First-principles data

We ran HSE06 ΔSCF on r2SCAN geometries on V_W-H_i in 2H-WSe2 (2H polytype, at the measured lattice, charge -1, atom: W with 1 H at 1.86 Å and 6 Se at 2.53 to 2.55 Å, 1.9 Å from the defect) (remark: such values missed their lab check, which had only other elements; the ground state's spin is unsure) and found that its W 4f binding energy shift with respect to the pristine bulk is -0.23 eV.